First-principles data

r2SCAN with HSE06 band edges predicts that an interstitial B atom (B_i) in hafnon (hafnium silicate) (at the chemical-potential limit giving the lowest formation energy, Δμ(B) = -0.15 eV (elemental reference)) (remark: a lower state may be missing; not checked against measurements) has a formation energy (charge +1, Fermi level at VBM) of 0.80 eV, a formation energy (charge 0, Fermi level at VBM) of 6.38 eV, a formation energy (charge -1, Fermi level at VBM) of 10.90 eV, a formation energy (charge -2, Fermi level at VBM) of 16.72 eV and a formation energy (charge -3, Fermi level at VBM) of 22.58 eV.
r2SCAN on r2SCAN+rVV10 geometries gives the adsorbed product of the step O-H* + SiHCl3 → O-SiHCl2* + HCl on α-cristobalite SiO2(101) with 4.9 single silanols per nm² (coverage 0.61 per nm²) (remark: the product may have lower forms) a vacuum-level shift upon adsorption (vs. the adsorbate-free surface) of -0.25 eV.
LAK on r2SCAN geometries gives an O atom (neighbours Ga at 1.84 Å (which has 4 O), Zn at 1.94 Å (4 O), Zn at 2.04 Å (4 O); 2.88 Å from the defect) at an O vacancy (charge +1; the missing O was bonded to 1 Ga and 2 Zn; nearest metals Ga at 1.7 Å, Zn at 2.0 Å, Zn at 2.3 Å, Ga at 3.2 Å and Ga at 3.5 Å) in amorphous Ga-Zn oxide (Ga:Zn = 1:2) (remark: a learned potential made the glass; this form is never the stable one in HSE06) an integrated s spin density within the atom's PAW sphere of 0.008 electrons and an α minus β p-electron population in the atom's PAW sphere of 0.049 electrons.
rev-vdW-DF2//r2SCAN+rVV10 gives HfCl4 adsorbed on a full inhibitor layer of butylamine (bound by BuNH2 + OH* → C4H10N* + H2O; 4.2 per nm²), less one molecule per cell, on a-HfO2 with an OH site density of 6.7 sites/nm² (supercell area of 1.19 nm²) (remark: not checked against measurements; includes a rearrangement of the surface; one patch of a glass that a learned potential made) an energy of molecular adsorption, with negative values meaning bound of -1.71 eV.
HSE06 gives As at the O position (As_O) in α-alumina [R-3c, rhombohedral] (charge 0, spin 1/2, about C2 symmetry, nucleus: As with 4 Al at 2.15 to 2.28 Å, part of the defect and with the most spin) an arsenic-75 quadrupolar coupling constant CQ of 353 MHz, an asymmetry parameter η of 0.05, a site spin magnetisation (Voronoi-cell integration) of 0.595 electrons, a PAW-sphere s spin population of the atom of 0.006 electrons, a net p-electron spin within the atom's projector augmented-wave sphere of 0.376 electrons and a d-projected spin magnetization within the atom's PAW sphere of 0.003 electrons.
ωB97M-V//ωB97X-D3(BJ) predicts that the gas-phase dissociative ionization e⁻ + AlEt2 → AlEt + C2H5⁺ + 2 e⁻ (remark: not checked against measurements) has a thermochemical threshold Eth(0 K) of 9.54 eV.
r2SCAN with a full core hole predicts that an O atom (of a hydroxyl; neighbours Zn at 1.96 Å (which has 4 O), Zn at 2.14 Å (5 O), Ga at 2.30 Å (6 O); H at 0.983 Å; 0.98 Å from the defect) at interstitial H (charge +1; as a hydroxyl; nearest metals Ga at 2.5 Å, Zn at 2.5 Å, Zn at 2.7 Å, Ga at 2.8 Å and Ga at 3.0 Å) in InGaZnO4 with an amorphous structure (remark: such values missed their lab check; a learned potential made the glass; includes a lasting rearrangement of the glass) has an O K-edge NEXAFS onset shift referenced to the same atom without the defect of 1.47 eV and a centre-of-gravity shift of the O K-edge absorption spectrum with respect to the same atom in the defect-free cell of 0.82 eV.
r²SCAN predicts that a molecule of O2 occupying an interstice in an amorphous oxide of In and Zn in the atomic ratio 1:1 (at a site beside a void where it rests at charge 0 as a triplet O2 molecule, with O bonded to In at 2.60 Å, and O bonded to Zn at 2.29 Å, Zn at 2.40 Å) (remark: a learned potential made the glass; not checked against measurements, and a related check on crystals missed; one site in one model; in a larger cell the conduction band may take its electrons) has a (2-/0) level's depth below the conduction band minimum of 0.12 eV.
r2SCAN+rVV10 predicts that coherently strained Co on Ag(111) has a pseudomorphic strain of the layer relative to its own hexagonal close-packed (0001) plane (positive when stretched) of 17.0 %.
detailed balance with unit sticking on rev-vdW-DF2 predicts that the CH3CN adsorbate on Ni(111) (remark: this method missed its lab check on binding energies) has a base-10 logarithm of the desorption rate constant in s⁻¹ at 200 °C of 0.4, a base-10 logarithm of the desorption rate constant in s⁻¹ at 300 °C of 3.2 and a base-10 logarithm of the desorption rate constant in s⁻¹ at 400 °C of 5.2.
transition-state theory on r2SCAN+rVV10 (no better than guessing on published processes) gives the initial uptake of tetrakis(ethylmethylamido)hafnium after the inhibitor bis(dimethylamino)dimethylsilane (100 Pa; a layer with a one-molecule gap in each cell wherever it stays) on W(110) (bare) against a-Si3N4 terminated by NH2 at 4.3 per nm² and NH at 4.3 per nm² (precursor supplied at 10 Pa) (remark: this method missed its lab check on sticking probabilities; first steps on ideal surfaces, not a film's selectivity; one patch of a glass that a learned potential made; the slab has a lower form; this approach missed its lab check on selectivity) a log10 of the relative uptake rate on W(110) versus Si3N4 at 150 °C of 0.3, a log10 of the relative uptake rate on W(110) versus Si3N4 at 250 °C of 1.7 and a log10 of the relative uptake rate on W(110) versus Si3N4 at 350 °C of 2.8.
rev-vdW-DF2 predicts that HCl adsorbed on the mixed nickel/silicon-terminated (111) face of NiSi already covered with 6.9 chlorine atoms per square nanometer (A = 1.16 nm²) has a Cl-H bond length of the adsorbed species of 1.30 Å.
LDA gives perovskite SrTiO3 with 1 Sr replaced by Ba in a supercell of 4 formula units ((110) film clamped to the lattice of SrRuO3, space group Pmm2, pseudocubic axes a ≤ b, single domain at 0 K and fixed strain) (remark: the same calculation in r2SCAN+rVV10 missed its lab check; functionals disagree over twofold along one direction; functionals give different space groups; for one orientation of the dopants; the cell is polar, so this may be a frozen ferroelectric's response; omits the quantum motion that keeps real SrTiO3 non-polar) a smallest principal value of the zero-frequency dielectric tensor of 266, a middle principal value of the diagonalised static permittivity tensor of 409 and an ε_static (largest eigenvalue) of 620.
r²SCAN gives substitutional Bi at the Σ5(210)[001] symmetric tilt grain boundary in fcc Al (one bismuth atom for every 0.18 nm² of grain boundary, elongated normal to it at 0 K with transverse dimensions constrained, 32-site bicrystal of least width 4.0 Å, boundaries separated by 15 Å, strain based on the clean bicrystal's length, positive values tensile) (remark: not fully relaxed) a normal stress under 12.75% tensile strain of 2.9 GPa and a normal stress under 13.5% tensile strain of 2.6 GPa.
r²SCAN gives Mo at the In position (Mo_In) in bixbyite indium oxide (ground-state structure at each charge state q) (remark: one charge would lose its carrier to a band; not checked against measurements) a (+/2+) level relative to the valence band maximum of 1.70 eV, a pressure coefficient of ε(+2/+1) − EV of -11 meV/GPa and a shift per unit pressure of the (+2/+1) trap depth measured from the conduction band edge, EC − ET of 45 meV/GPa.
transition-state theory on r2SCAN+rVV10 predicts that the etch step *RuF + *F → RuF2(g) (the Ru is an adatom, and takes F from the terrace) on Ru(0001) at a terrace loading of 1.0 F/nm² (cell area 1.01 nm²) (remark: not checked against measurements; a higher saddle may lie on the way; the products lie above the transition state) has a log10[k(25 °C)/s⁻¹] for crossing the barrier of 3.4, a log10[k(250 °C)/s⁻¹] for crossing the barrier of 7.3 and a log10[k(600 °C)/s⁻¹] for crossing the barrier of 9.4.
HSE06-D3//r2SCAN+rVV10 predicts that EtCOOH adsorbed on β-Si3N4(0001) with 6.0 NH2 and 6.0 NH per nm² (adsorbed without dissociation, 0.67/nm²) (remark: not checked against measurements) has a binding energy to the surface (negative if bound) of -0.77 eV.
PBEsol with a finer k-mesh on r2SCAN+rVV10 geometries gives a wurtzite Al0.67Sc0.33N(0001) film sandwiched between two Al(111) electrodes under short-circuit boundary conditions (8 cation planes thick, ordered alloy with zigzag chains of the rarer cation, fcc Al strained to fit the film, abrupt single-domain model, with 1/3 N added for each outermost cation at its top interface, polarized toward the top interface) (remark: not checked against measurements; an electrode reconstructed; an electrode reconstructed in the reference capacitor; includes any change in the interface's reconstruction) an energy of the N-enriched interface relative to the stoichiometric one (N2 reservoir at 0 K, no corrections) of -2.30 eV per N added.
r2SCAN-D4/SMD//B3LYP-D4 gives rupture of the Si–O linkage of Si(OSiH3)2(OH)-OSiH3 (a molecular model of SiO2) on attack by HF together with CH3COOH in water (with 3 extra water molecules treated explicitly, 1 mol L⁻¹ preassembled etchant, via an associative pathway) (remark: this method missed its lab check; in ωB97M-V/SMD it lies below a neighboring minimum, so is no barrier from that side) a Gibbs energy ΔG of transition state 2 (transfer of hydrogen) relative to the infinitely separated reactants at 25 °C of 36.6 kJ/mol and a G_rel of the 3rd TS (Si-O bond-breaking step, T = 25 °C, zero at isolated reactants) of 41.6 kJ/mol.
scalar-relativistic MP2 gives a pair of neutral Te and I atoms in vacuum (state: lowest found, energy reference: free atoms) (remark: not checked against measurements) an interatomic potential at 0.8 Å of 795.4 eV, an interatomic potential at 0.9 Å of 507.4 eV, an interatomic potential at 1 Å of 325.8 eV, an interatomic potential at 1.1 Å of 213.4 eV, an interatomic potential at 1.2 Å of 143.2 eV and an interatomic potential at 1.3 Å of 97.75 eV.
rev-vdW-DF2//r2SCAN+rVV10 gives the etch step (*Si)2(*SiH)Si(NH2) + HF(g) + H2O(g) → (*Si)2SiF(NH2) + *SiH2 + H2O(g) (HF breaking the Si-Si dimer bond, with H2O as the proton's relay) on Si(100)-(2×1) saturated with coadsorbed NH2 and H (one of each per dimer, NH2 in a same-side arrangement along the row) (in-plane cell area of 1.18 nm²) (remark: not checked against measurements) a coadsorption energy E_coads of both reactant molecules (negative = bound) of -1.27 eV, a reaction energy from separated reactants to separated products of -1.40 eV, a reaction energy ΔEr (free reactants to adsorbed products, desorption excluded) of -1.77 eV and an E_des of the gaseous product of 0.37 eV.
rev-vdW-DF2 on r2SCAN+rVV10 geometries predicts that one triplet O2 molecule in amorphous-phase Si4O5N2 (passing through a ring of 7 Si, 3 N and 4 O at one cell's bottleneck, centered 2.1 Å from the nearest atom of the glass before gas insertion, closest approach O to O 2.40 Å) (remark: not checked against measurements; a learned potential made the glass; the search can miss sites where the gas takes an electron or reacts) has an energy barrier for permeation from the gas phase to the highest saddle point on the most favourable path through the glass of 1.75 eV and a bottleneck energy of the easiest diffusion path through the glass, relative to the most stable site of 1.85 eV.
ωB97M-V/SMD//B3LYP-D4 predicts that the aqueous cleavage of the Si-Si bond of SiH(SiH3)2-SiH3 (a cluster model of silicon) by HF2⁻ (3 further explicit waters, etchant at 1 mol/L, associative path) (remark: this method missed its lab check) has a gas-phase electronic energy term in the Gibbs free energy barrier ΔG‡ at 25 °C of 12.6 kJ/mol, an implicit-solvent correction to the activation free energy at 25 °C of 53.3 kJ/mol, a ΔZPE‡ at 25 °C of -4.3 kJ/mol, a thermal correction to ΔH‡ at 25 °C (ZPE not included) of 4.7 kJ/mol and a -TΔS term in the Gibbs free energy barrier at 25 °C of 42.1 kJ/mol.
transition-state theory on rev-vdW-DF2//r2SCAN+rVV10 predicts that MoOCl4 adsorbed on a full inhibitor layer of acetylacetone (enol) (bound by Hacac → C5H7O2* + ½ H2; 3.4 per nm²), less one molecule per cell, on clean (100)-oriented TiN surface (supercell area of 1.78 nm²) (remark: not checked against measurements; its electronic state is in doubt; with estimated vibrations) has an Arrhenius activation energy Ea,des for desorption of the intact molecule, T = 400 °C of 2.38 eV, a log10 of the rate constant for non-dissociative desorption in s⁻¹ at 250 °C of -4.0, a log10 of the rate constant for non-dissociative desorption in s⁻¹ at 400 °C of 1.1 and a log10 of the rate constant for non-dissociative desorption in s⁻¹ at 550 °C of 4.3.